DFT results

With PBE, we obtain for the Li(i) (q = 0) defect in Bi2O2Se (bismuth oxyselenide) in #139 (periodic cell with 25 atoms) a largest displacement magnitude among host-lattice atoms of 0.812 angstrom. With PBEsol, we obtain for a neutral Cu interstitial in rock-salt BaS in Fm-3m (32-atom cell) a largest displacement magnitude among host-lattice atoms of 0.306 angstrom. Calculations on the H(i) (q = 0) defect in indium gallium aluminum sulfide (In2GaAlS6) in #146 (periodic cell with 30 atoms) with PBEsol yield a largest displacement magnitude among host-lattice atoms of 0.336 angstrom. With r2SCAN, we obtain for the Sn(i) (q = 0) defect in ordered Sn0.25Si0.75 in #166 (periodic cell with 32 atoms) a largest displacement magnitude among host-lattice atoms of 2.317 angstrom. Calculations on a neutral H interstitial in Al4GeO8 in C2/m (26-atom cell) with PBEsol yield a largest displacement magnitude among host-lattice atoms of 0.282 angstrom. Calculations on a neutral C interstitial in rock-salt HfN in Fm-3m (32-atom cell) with PBEsol yield a largest displacement magnitude among host-lattice atoms of 1.402 angstrom. With PBEsol, we obtain for the Pb(i) (q = 0) defect in lead hafnium titanium oxide (Pb2HfTiO6) in #25 (periodic cell with 30 atoms) a largest displacement magnitude among host-lattice atoms of 1.021 angstrom. Calculations on a neutral Hf interstitial in HfO2 in P-3m1 (27-atom cell) with r²SCAN+D3(BJ) yield a largest displacement magnitude among host-lattice atoms of 2.126 angstrom. Calculations on the Vac(O) (q = 0) defect (3-fold site) in M-yttrium tantalate in #15 (periodic cell with 24 atoms) with PBE yield a largest displacement magnitude among host-lattice atoms of 0.268 angstrom. Calculations on the N(i) (q = 0) defect in MoN (molybdenum mononitride) in #194 (periodic cell with 32 atoms) with PBEsol yield a largest displacement magnitude among host-lattice atoms of 0.775 angstrom. With PBE, we obtain for the O(i) (q = 0) defect in ordered In0.5Al1.5O3 in #146 (periodic cell with 40 atoms) a largest displacement magnitude among host-lattice atoms of 0.660 angstrom. With PBEsol, we obtain for the Se(i) (q = 0) defect in GeSb2Se4 in #166 (periodic cell with 28 atoms) a largest displacement magnitude among host-lattice atoms of 0.769 angstrom. With r2SCAN, we obtain for a neutral C interstitial in HfTa2Nb3N6 in Pm (24-atom cell) a largest displacement magnitude among host-lattice atoms of 1.411 angstrom. With PBE, we obtain for the Va(V) (q = 0) defect (5-fold site) in V2O5 (vanadium pentoxide) in #62 (periodic cell with 28 atoms) a largest displacement magnitude among host-lattice atoms of 1.557 angstrom. With PBE, we obtain for the N(i) (q = 0) defect in ScN (scandium nitride) in #139 (-3% biaxial strain in the (001) plane, 32-atom supercell) a largest displacement magnitude among host-lattice atoms of 0.608 angstrom. With PBE, we obtain for the Se(i) (q = 0) defect in CLi2Se3 in #193 (periodic cell with 36 atoms) a largest displacement magnitude among host-lattice atoms of 1.193 angstrom. Calculations on the C(i) (q = 0) defect in Pd-Cu compound Pd3Cu in #139 (periodic cell with 32 atoms) with PBEsol yield a largest displacement magnitude among host-lattice atoms of 0.080 angstrom. With PBE, we obtain for a neutral F interstitial in Mg2TeS in P-4m2 (32-atom cell) a largest displacement magnitude among host-lattice atoms of 0.348 angstrom. With PBEsol, we obtain for the Li(i) (q = 0) defect in zinc blende Si0.5Ge0.5 in #216 (periodic cell with 54 atoms) a largest displacement magnitude among host-lattice atoms of 0.086 angstrom. Calculations on a neutral H interstitial in AuCrS2 in R-3m (32-atom cell) with PBEsol yield a largest displacement magnitude among host-lattice atoms of 0.178 angstrom. Calculations on the H(i) (q = 0) defect in BN (boron nitride) in #42 (periodic cell with 24 atoms) with rev-vdW-DF2 yield a largest displacement magnitude among host-lattice atoms of 0.351 angstrom. With PBEsol, we obtain for the H(i) (q = 0) defect in TaSi2 (tantalum disilicide) in #151 (periodic cell with 27 atoms) a largest displacement magnitude among host-lattice atoms of 0.146 angstrom. Calculations on the F(i) (q = 0) defect in paratellurite (tellurium dioxide) (periodic cell with 24 atoms) with r2SCAN yield a largest displacement magnitude among host-lattice atoms of 1.065 angstrom. Calculations on the Vac(O) (q = 0) defect (next to 1 Si) in ordered Sn0.75Si0.25O2 in #65 (periodic cell with 24 atoms) with PBE yield a largest displacement magnitude among host-lattice atoms of 0.644 angstrom.